TlAgSe (space group #62) by HSE06 => calculated smallest direct gap 1.21 eV